First-principles data

Task: estimate the HSEsol result for a film, in (100) orientation, of titanium dioxide (about 12 Å thick, with Se for the outermost O).
Answer: ionization potential (IP) 7.17 eV

Q: What does PBE give for a film, in (110) orientation, of gallium antimonide (about 9 Å thick, with As for the outermost Sb)?
A: The computed Eg^dir is 0.712 eV.

Q: What does PBEsol give for the (100) surface of PtNiGe (Pmmn) (4.2 Å film)?
A: The workfunction is 4.92 eV.

Task: estimate the PBE result for the (010) surface plane of hafnium titanium silicide HfTiSi2 (P2_1/m) (9.3 Å film).
Answer: surface energy 1.84 J m⁻²